DFT results

r2SCAN meta-GGA run on CoMg23Y6 (Fm-3m) finished: avg. Bader charge (Y) = 1.35 e, avg. Bader charge (Mg) = -0.23 e, avg. Bader charge (Co) = -2.69 e